Calculated properties

## molybdenum disilicide (space group I4/mmm), vacancy-mediated Pt diffusion, substitutional on the Mo site, paired with V_Mo
r²SCAN results
remark: not checked against measurements; may not be converged with the cell's size
binding energy of the solute–vacancy pair (positive values mean binding): 0.29 eV

## 180°-twisted (antiparallel) SnSe<sub>2</sub> bilayer whose stacking slides from AbC AcB to AbC BaC, stacking order: bottom → top, anions: uppercase
rev-vdW-DF2 results
remark: not checked against measurements; sensitive to the choice of valence shells
line energy of a shear domain wall in the Frenkel-Kontorova model: 0.806 eV/nm
tensile domain wall energy γ<sub>DW</sub> from the Frenkel-Kontorova model: 1.305 eV/nm
tensile soliton width (Frenkel-Kontorova model): 4.84 nm